Simulation summary

We ran DFT (r2SCAN) on one impact of a neutral 25 eV H atom on bare Cu(111) (incident along the normal, aimed at a point 0.1 Å from the highest Cu atom, on a line that passes 0.10 Å from Cu at the top and 1.36 Å from Cu 2.1 Å below the top, slab at 0 K, at the moment of the greatest force on the projectile) (remark: not checked against measurements; the pseudopotentials make the closest collision's repulsion too high; one trajectory, not a mean; leaves out the loss to the electrons, which may be larger) and found that its E_pot relative to the resting slab plus the isolated projectile is 24.31 eV.
When the gas-phase reaction BMe2Cl → BMe2 + Cl is calculated with a collision-limit estimate on r2SCAN-D4//PBE0-D3(BJ) (remark: not checked against measurements), the log10 of the upper-bound first-order rate constant (s⁻¹) in the high-pressure limit at 200 °C is -38.7, the log10 of the upper-bound first-order rate constant (s⁻¹) in the high-pressure limit at 300 °C is -28.9 and the log10 of the upper-bound first-order rate constant (s⁻¹) in the high-pressure limit at 400 °C is -22.0.